[GGA-PBEsol] CsRbNa2Zr2O6 [Amm2]: mean electronic relative permittivity = 3.329, long-wavelength refractive index (mean over directions) = 1.824
[r2SCAN+rVV10] AlBN2 [Cm], (010) plane strained biaxially by +0.5%: energy relative to the unstrained cell = 0.582 meV/atom, mean in-plane stress, positive in tension = 2.591 GPa
[GFN1-xTB (tight binding)] 3R-MoSe2 [R3m], +1% uniaxial strain along [1-100]: volume = 20.3 Å³ per atom
[GGA-PBEsol] Rb2Sb2STe3 [P1]: bulk modulus = 12 GPa
[GGA-PBEsol] Cd3Sn2ZnO6 [C2] (remark: doubtful): hole mass (harmonic mean over directions) = 0.893 m_e
[WC] AlLa2Y [I-4m2] (remark: doubtful: the average over energy may be far from the value at the Fermi level itself, and can even change the other way): density of states within about 0.2 eV of the Fermi level = 1.431 states/eV per atom
[PET-OMat-S (machine-learned potential)] HgPb2Sn3Te6 [C2/m]: formation energy = -0.28 eV per atom
[vdW-DF2] Tl3Cd2Cl7 [I4/mmm] (remark: doubtful): hole mass (harmonic mean over directions) = 1.613 m_e